Calculated properties

| Crystal | Case | Functional | Remark | Orders of magnitude in uptake-rate ratio, TiSi2(001) over Si3N4, at 250 °C | Orders of magnitude in uptake-rate ratio, TiSi2(001) over Si3N4, at 400 °C |
|---|---|---|---|---|---|
| bare C54-TiSi2(001) versus amorphous Si3N4 with 4.3 NH2 and 4.3 NH per nm² | initial uptake of MoF6 with no inhibitor, precursor at 10 Pa | transition-state theory on optB88-vdW//r2SCAN+rVV10 (no better than guessing on published processes) | r2SCAN+rVV10 missed its lab check on sticking probabilities; first steps on ideal surfaces, not a film's selectivity; one patch of a glass that a learned potential made; the slab has a lower form; this approach missed its lab check on selectivity; uptake on TiSi2(001) may be too high | 0.5 | 1.8 |